* Pt6In8Si in R-3: AM05 volume 19 Å³/atom